Simulation summary

La2Pd9Ag (space group P4/mmm, No. 123) was studied in r2SCAN, where its C11 equals 158 GPa, its C12 equals 108 GPa, its C13 equals 111 GPa, its C33 equals 163 GPa, its C44 equals 50.4 GPa and its C66 equals 43.0 GPa.

Within r2SCAN, FeCoP4 (space group P2/m, No. 10) is found to have a C44 of 108 GPa, a C55 of 191 GPa, a C66 of 193 GPa, a C15 of -3.4 GPa, a C25 of -4.2 GPa and a C35 of -1.2 GPa.